First-principles data

| Formula | Symmetry | Theory | Formation energy per atom [eV per atom] |
|---|---|---|---|
| TlGeTe2 | P-421m, tetragonal | r²SCAN+rVV10 | -0.1 |
| AuPt3O6 | Cmmm, orthorhombic | DFT-r2SCAN | -0.5 |
| SnAl6Ba2Te12 | C2, monoclinic | DFT-r2SCAN | -0.9 |
| GaNbSi | Fdd2, orthorhombic | r²SCAN+D4 | -0.4 |
| ordered ZnI1.5Cl1.5 | C2, monoclinic | r²SCANh | -0.9 |
| Pt2Co5 | C2/m, monoclinic | DFT-r2SCAN | -0.1 |
| Zn2HgTe3 | Cc, monoclinic | DFT-HSE06 | -0.5 |
| NbTi3Hg3AgO12 | R-3, rhombohedral | DFT-r2SCAN | -2.1 |
| ZnMnS2 | I-42d | DFT-HSE06 | -1.1 |
| MoTiGdO6 | P21/c, monoclinic | r²SCAN+U | -3.0 |
| RuNbB2 | Pmc21, orthorhombic | DFT-PBEsol | -0.5 |
| Zn2Hg2BaS5 | P2221, orthorhombic | r²SCAN+rVV10 | -0.9 |